Computed values

At the DFT-r2SCAN level, BiMg2SbO6 (R3) shows a calculated minimum direct band gap of 3.05 eV and a calculated band-gap energy (incl. SOC) of 2.68 eV.
At the DFT-HSE06 level, Rb2K4Zn2O5 (rubidium potassium zinc oxide) (C2/m) shows a calculated minimum direct band gap of 3.00 eV and a calculated band-gap energy (incl. SOC) of 2.96 eV.
According to r²SCAN+rVV10, C12H14Cl2N2Pd (P-1) has a calculated minimum direct band gap of 2.79 eV.
At the DFT-HSE06 level, LiGaUBr6 (P-31c) shows a calculated minimum direct band gap of 2.36 eV.
At the r²SCAN+rVV10 level, LiIn5Se8 (lithium indium selenide) (P-42m) shows a calculated minimum direct band gap of 1.22 eV.
At the DFT-HSE06 level, Sr2Ca2As2O (I4/mmm) shows a calculated minimum direct band gap of 1.77 eV and a calculated band-gap energy (incl. SOC) of 1.67 eV.
According to DFT-HSE06, 6H-perovskite Ba3CaRu2O9 has a calculated minimum direct band gap of 2.74 eV.
According to DFT-HSE06, Na3Sr2US6 (sodium strontium uranium sulfide) (C2/m) has a calculated minimum direct band gap of 2.87 eV.